Computed values

a-HfO₂ with a surface OH coverage of 6.7 per nm², reaction [C4H9S]* + HfCp2Me2 → Me* + [C4H9S]Hf(C5H5)2Me (HfCp2Me2 = bis(cyclopentadienyl)dimethylhafnium) at a full inhibitor layer of butanethiol (bound by BuSH + OH* → C4H9S* + H2O; 3.3 per nm²), less one molecule per cell,, cell footprint 1.19 nm² by r2SCAN+rVV10 (remark: not checked against measurements; an unconfirmed saddle; one patch of a glass that a learned potential made) -> saddle-point energy relative to the isolated reactants 0.37 eV, activation energy Ea referenced to the adsorbed state 1.18 eV
amorphous Si₄₀O₄₀N₁₈C₁₀H₁₄ cell representing SiOCN with 11 at.% H, reaction Si-O + HF → Si-F + H-O of one molecule with one Si-O bond, arithmetic mean across 3 typical bonds by rev-vdW-DF2 on r2SCAN+rVV10 geometries (remark: barely checked against measurements; the glass is a bond-switching model; probably about 0.2 eV too low, to judge by coupled cluster on molecules; at some sites the attacked bond doesn't fully break; at some sites a higher saddle may lie on the way) -> TS energy (relative to the isolated molecule and bare glass) 1.17 eV, transition-state energy above the molecule's lowest state beside the bond 1.70 eV
a-Al₂O₃ with a surface OH coverage of 7.2 per nm², reaction Mo(NMe2)4 → Mo(NMe2)3* + NMe2* (with one of the surface's OH pulled off it and onto the Mo in the product's settled form, so that the unit has no bond to the surface; Mo(NMe2)4 = tetrakis(dimethylamido)molybdenum), cell footprint 1.11 nm² by optB88-vdW//r2SCAN+rVV10 (remark: r2SCAN+rVV10 missed its lab check on barriers; a higher saddle may lie on the way; a structure isn't fully relaxed; crowded by its periodic images; one patch of a glass that a learned potential made; other bonds change too; the slab has a lower form) -> saddle-point energy relative to the isolated reactants -0.12 eV
methyl-terminated amorphous SiO₂ with residual OH (2.8 Si-CH₃ and 1.4 OH per nm²), a model of SiOCH, reaction O-H* + HfCl4 → O-HfCl3* + HCl at a full inhibitor layer of acetic acid (bound by AcOH + OH* → C2H3O2* + H2O; 0.7 per nm²), cell footprint 1.45 nm² by ωB97M-V//r2SCAN+rVV10 (remark: not checked against measurements; one patch of a glass that a learned potential made; the slab may have a lower form) -> saddle-point energy relative to the isolated reactants 0.27 eV, activation energy Ea referenced to the adsorbed state 1.33 eV, transition-state energy difference between the inhibited and uninhibited surfaces (inhibited − uninhibited, each at its best site) 0.50 eV, ΔE, separated reactants → adsorbed products -0.01 eV, ΔEr for non-interacting reactants going to non-interacting products 0.23 eV
hydroxylated m-ZrO₂(-111) surface (4.5 bridging OH/nm²), reaction [C4H9O]* + Ru(tmm)(CO)3 → [C4H9O]Ru(tmm)(CO)2* + CO (Ru(tmm)(CO)3 = tricarbonyl(trimethylenemethane)ruthenium) at a full inhibitor layer of butanal (bound by butanal + H* → C4H9O*; 3.0 per nm²), less one molecule per cell,, cell footprint 1.33 nm² by optB88-vdW//r2SCAN+rVV10 (remark: not checked against measurements; an unconfirmed saddle) -> saddle-point energy relative to the isolated reactants 0.82 eV, activation energy Ea referenced to the adsorbed state 1.94 eV
Si(111), with one H on each top Si atom, etch step Cl(g) → Cl (on the site's own Si), with the surface's Si-Si (the named bond) parted (the first reaction of Cl• near the Si-Si back bond of (*Si)2SiCl2; once the site has reacted with 1 HCl), 1.15 nm² cell by rev-vdW-DF2//r2SCAN+rVV10 (remark: r2SCAN+rVV10 missed its lab check on barriers; a barrierless path may exist; another bond may react more easily; its electronic state is in doubt; semilocal DFT tends to lower or remove radicals' barriers; the etchant has already bound at the start; the path was followed in a higher electronic state; the saddle may be that of another motion; without the halogen atom's spin-orbit coupling) -> ΔETS (relative to the separated reactants) -1.33 eV
clean Cu(111), reaction [C2H2N3]* + HfCl4 → Cl* + [C2H2N3]HfCl3* at a full inhibitor layer of 1,2,4-triazole (bound by triazole → C2H2N3* + ½ H2; 5.4 per nm²), cell footprint 1.48 nm² by rev-vdW-DF2//r2SCAN+rVV10 (remark: not checked against measurements; the top may be a constrained point on the way into the layer) -> saddle-point energy relative to the isolated reactants -0.29 eV
clean Mo(110), reaction [C4H9O3P]H* + Ru(EtCp)2 → [C4H9O3P]Ru(EtCp)* + EtCpH (Ru(EtCp)2 = bis(ethylcyclopentadienyl)ruthenium) at a full inhibitor layer of butylphosphonic acid (bound by BuPO3H2 → PC4H10O3* + ½ H2; 5.9 per nm²), less one molecule per cell,, cell footprint 1.54 nm² by rev-vdW-DF2//r2SCAN+rVV10 (remark: not checked against measurements; from a constrained structure, not a true saddle; the reference layer relaxed to a lower form) -> saddle-point energy relative to the isolated reactants 6.43 eV, activation energy Ea referenced to the adsorbed state 6.99 eV
bare W(110), reaction Hf(MeCp)2Me(OMe) → C14H19HfO* + H* (by C-H scission; Hf(MeCp)2Me(OMe) = methoxo(methyl)bis(methylcyclopentadienyl)hafnium) at a full inhibitor layer of ethanol (bound by EtOH → C2H5O* + ½ H2; 6.7 per nm²), less one molecule per cell,, 1.48 nm² cell by r2SCAN+rVV10 (remark: not checked against measurements; the reference layer relaxed to a lower form) -> saddle-point energy relative to the isolated reactants 1.37 eV, activation energy Ea referenced to the adsorbed state 2.09 eV, transition-state energy difference between the inhibited and uninhibited surfaces (inhibited − uninhibited, each at its best site) 4.31 eV
amorphous Si₃N₄, surface groups: 4.3 NH₂/nm² + 4.3 NH/nm², reaction [C5H7O2]* + HfCp(OMe)3 → OMe* + [C5H7O2]Hf(C5H5)(OMe)2 (HfCp(OMe)3 = (cyclopentadienyl)trimethoxohafnium) at a full inhibitor layer of acetylacetone (enol) (bound by Hacac + NH2* → C5H7O2* + NH3; 3.4 per nm²), less one molecule per cell,, cell footprint 1.16 nm² by rev-vdW-DF2//r2SCAN+rVV10 (remark: not checked against measurements; an unconfirmed saddle; its edge-sharing tetrahedra may be unusually reactive; one patch of a glass that a learned potential made; the slab has a lower form) -> saddle-point energy relative to the isolated reactants 2.05 eV, activation energy Ea referenced to the adsorbed state 2.73 eV
clean Ru(0001), reaction Hf(MeCp)2Me(OMe) → C14H19HfO* + H* (by C-H scission; Hf(MeCp)2Me(OMe) = methoxo(methyl)bis(methylcyclopentadienyl)hafnium) at a full inhibitor layer of butanal (bound by butanal → C4H7O* + ½ H2; 3.8 per nm²), cell footprint 1.57 nm² by rev-vdW-DF2//r2SCAN+rVV10 (remark: not checked against measurements; the inhibitors move aside, over an unknown barrier) -> saddle-point energy relative to the isolated reactants 1.05 eV, activation energy Ea referenced to the adsorbed state 1.76 eV, transition-state energy difference between the inhibited and uninhibited surfaces (inhibited − uninhibited, each at its best site) 2.78 eV
clean TiN(100), reaction Ru(tmm)(CO)3 → Ru(tmm)(CO)2* + CO* (Ru(tmm)(CO)3 = tricarbonyl(trimethylenemethane)ruthenium) at a full inhibitor layer of acetylacetone (enol) (bound by Hacac → C5H7O2* + ½ H2; 3.4 per nm²), cell footprint 1.78 nm² by optB88-vdW//r2SCAN+rVV10 (remark: not checked against measurements; from a constrained structure, not a true saddle) -> saddle-point energy relative to the isolated reactants 2.80 eV, transition-state energy difference between the inhibited and uninhibited surfaces (inhibited − uninhibited, each at its best site) 3.38 eV